- bare ruthenium(0001), reaction Hf(OtBu)4 → Hf(OtBu)3* + OtBu* (Hf(OtBu)4 = tetrakis(tert-butoxo)hafnium), 1.57 nm² cell, gas at 10 Pa: transition-state theory on optB88-vdW//r2SCAN+rVV10 (remark: r2SCAN+rVV10 missed its lab check on sticking probabilities; a lower path may exist; crowded by its periodic images; the saddle may be that of another motion) log10 of net reaction events per site per second at 150 °C, disregarding competing reactions 4.0, log10 of net reaction events per site per second at 250 °C, disregarding competing reactions 3.8, log10 of net reaction events per site per second at 350 °C, disregarding competing reactions 3.6, log10 of net reaction events per site per second at 450 °C, disregarding competing reactions 1.7
- amorphous SiO₂ surface bearing 4.1 OH groups per nm², reaction [C7H17NO2Si]H* + HfCl4 → [C7H17NO2Si]HfCl3* + HCl at a full inhibitor layer of (3-aminopropyl)triethoxysilane (bound by APTES + H* → SiC7H18NO2* + C2H6O; 1.4 per nm²), 1.45 nm² cell, gas at 10 Pa: transition-state theory on ωB97M-V//r2SCAN+rVV10 (remark: not checked against measurements; from a constrained structure, not a true saddle; one patch of a glass that a learned potential made; the products lie above the transition state; the slab has a lower form; with estimated vibrations) log10 of net reaction events per site per second at 150 °C, disregarding competing reactions -5.5, log10 of net reaction events per site per second at 250 °C, disregarding competing reactions -4.6, log10 of net reaction events per site per second at 350 °C, disregarding competing reactions -4.0
- amorphous HfO₂ surface bearing 6.7 OH groups per nm², reaction OH* + nPrCOOH → C4H7O2* + H2O (nPrCOOH = butanoic acid), 1.19 nm² cell, gas at 10 Pa: transition-state theory on optB88-vdW//r2SCAN+rVV10 (remark: r2SCAN+rVV10 missed its lab check on sticking probabilities; an upper limit; no saddle was found; one patch of a glass that a learned potential made; other bonds change too; with estimated vibrations) log10 of net reaction events per site per second at 150 °C, disregarding competing reactions 4.4, log10 of net reaction events per site per second at 250 °C, disregarding competing reactions 4.4, log10 of net reaction events per site per second at 350 °C, disregarding competing reactions 4.3, log10 of net reaction events per site per second at 450 °C, disregarding competing reactions 4.3
- bare tungsten(110), reaction [S]* + Mo(PhEt)2 → [S]Mo(PhEt)* + PhEt (Mo(PhEt)2 = bis(ethylbenzene)molybdenum) at a full inhibitor layer of butanethiol (bound by BuSH → C4H9* + S* + ½ H2; 2.7 per nm²), 1.48 nm² cell, gas at 10 Pa: transition-state theory on optB88-vdW//r2SCAN+rVV10 (remark: not checked against measurements; a structure isn't fully relaxed; from a constrained structure, not a true saddle; with estimated vibrations) log10 of net reaction events per site per second at 150 °C, disregarding competing reactions -15.0, log10 of net reaction events per site per second at 250 °C, disregarding competing reactions -12.7, log10 of net reaction events per site per second at 350 °C, disregarding competing reactions -11.1
- β-Si₃N₄(0001) with 6.0 OH/nm² and 6.0 NH/nm², reaction O-H* + HfCp2Me2 → O-Hf(C5H5)Me2* + CpH (HfCp2Me2 = bis(cyclopentadienyl)dimethylhafnium), 1.50 nm² cell, gas at 10 Pa: transition-state theory on HSE06-D3(BJ)//r2SCAN+rVV10 (remark: r2SCAN+rVV10 missed its lab check on sticking probabilities; the slab has a lower form; with estimated vibrations) log10 of net reaction events per site per second at 150 °C, disregarding competing reactions -14.3, log10 of net reaction events per site per second at 250 °C, disregarding competing reactions -11.9, log10 of net reaction events per site per second at 350 °C, disregarding competing reactions -10.3, log10 of net reaction events per site per second at 450 °C, disregarding competing reactions -9.1
- bare copper(111), reaction Hf(OiPr)4 → C12H27HfO4* + H* (by C-H scission; Hf(OiPr)4 = tetraisopropoxohafnium), 1.48 nm² cell, gas at 10 Pa: transition-state theory on optB88-vdW//r2SCAN+rVV10 (remark: r2SCAN+rVV10 missed its lab check on sticking probabilities; assumes that the H is carried off; with estimated vibrations) log10 of net reaction events per site per second at 150 °C, disregarding competing reactions 0.5, log10 of net reaction events per site per second at 250 °C, disregarding competing reactions 2.5, log10 of net reaction events per site per second at 350 °C, disregarding competing reactions 1.9, log10 of net reaction events per site per second at 450 °C, disregarding competing reactions 1.1
- amorphous Al₂O₃ surface bearing 7.2 OH groups per nm², reaction Mo(CO)6 → Mo(CO)5* + CO at a full inhibitor layer of HCOOH (bound by HCOOH + OH* → CHO2* + H2O; 4.5 per nm²), 1.11 nm² cell, gas at 10 Pa: transition-state theory on ωB97M-V//r2SCAN+rVV10 (remark: not checked against measurements; from a constrained structure, not a true saddle; one patch of a glass that a learned potential made; the slab has a lower form; with estimated vibrations) log10 of net reaction events per site per second at 150 °C, disregarding competing reactions -20.0, log10 of net reaction events per site per second at 250 °C, disregarding competing reactions -16.1, log10 of net reaction events per site per second at 350 °C, disregarding competing reactions -13.5
- TiN(100) (clean surface), reaction [CH3O]* + Ru(tmm)(CO)3 → [CH3O]Ru(tmm)(CO)2* + CO (Ru(tmm)(CO)3 = tricarbonyl(trimethylenemethane)ruthenium) at a full inhibitor layer of trimethoxy(propyl)silane (bound by Si(nPr)(OMe)3 → SiC5H13O2* + CH3O*; 1.7 per nm²), less one molecule per cell,, 1.78 nm² cell, gas at 10 Pa: transition-state theory on rev-vdW-DF2//r2SCAN+rVV10 (remark: not checked against measurements; a spectator ligand has slipped on or left its metal; from a constrained structure, not a true saddle; with estimated vibrations) log10 of net reaction events per site per second at 150 °C, disregarding competing reactions -10.4, log10 of net reaction events per site per second at 250 °C, disregarding competing reactions -8.9, log10 of net reaction events per site per second at 350 °C, disregarding competing reactions -7.8